Computed values

* VTi2HfO8 [Cmm2]: GGA-PBEsol DOS near EF (about ±0.4 eV) 0.310 states/eV per atom, spin polarisation near the Fermi level 86.87 %, largest local magnetic moment (spin contribution) 0.715 μ_B
* InCdBa3Sb4 [Cm]: RPBE DOS near EF (about ±0.4 eV) 0.239 states/eV per atom